crystal; space group; system; functional; remark; result
amorphous In-Ga-Zn oxide (In:Ga:Zn = 4:1:1); -; "O atom (neighbours Zn at 1.89 Å (which has 4 O), Zn at 1.96 Å (5 O), In at 1.98 Å (5 O); 2.5 Å from the defect) at an O vacancy holding one H (charge -1; as H on metal; the missing O was bonded to 4 In; nearest metals Ga at 1.7 Å, In at 1.7 Å, In at 1.8 Å, In at 3.2 Å and Zn at 3.6 Å)"; r2SCAN ΔSCF; "not checked against measurements; a learned potential made the glass; it may ionize in a larger cell; metals trap two of the electrons, and in HSE06 such forms are almost never as stable as charge +1; without the cell's charged background, about 0.2 eV higher per unit of positive charge"; oxygen 1s core-level binding energy minus its mean value in the film without defects -0.70 eV
GaAs; F-43m; S on As's site at the intrinsic stacking fault on (111), charge +1, relative to its site in the bulk on the polar fault's lower-energy side; HSE06 on r2SCAN geometries (VASP); "not checked against measurements; uncertain by about 0.005 eV from the potential step across the fault"; "relative defect energy ΔE at a hexagonal (h) site 0.4 Å from the fault mid-plane towards the anion-polar face -0.016 eV; segregation energy in a hexagonally stacked layer 2.9 Å from the fault centre towards the cation face -0.012 eV"